Calculated properties

HSE06 predicts that the Se_O defect in normal spinel Al₂MgO₄ has a distance between Se and its nearest neighbor O in the +4 charge state of 1.81 angstrom, an off-center distance of the Se dopant, charge state +4 of 1.26 angstrom, a distance between Se and its nearest neighbor O in the +2 charge state of 1.92 angstrom, an off-center distance of the Se dopant, charge state +2 of 0.65 angstrom, a distance between Se and its nearest neighbor Al in the +1 charge state of 2.37 angstrom and an off-center distance of the Se dopant, charge state +1 of 0.57 angstrom.